Q: What does r2SCAN give for tetragonal Sc-Cu-Ga compound Sc4Cu3Ga16 (P4/mmm, no. 123)?
A: The electronic density of states at the Fermi level N(EF) is 0.37 per eV per atom.

Task: estimate the r2SCAN result for orthorhombic strontium magnesium nitride Sr2MgN2 (Ibam, no. 72).
Answer: band-gap shift per unit pressure -23.6 meV/GPa, calculated volume deformation potential of the band gap aV 1.83 eV, calculated V(∂Eg^dir/∂V) 1.83 eV and bulk modulus B 77.7 GPa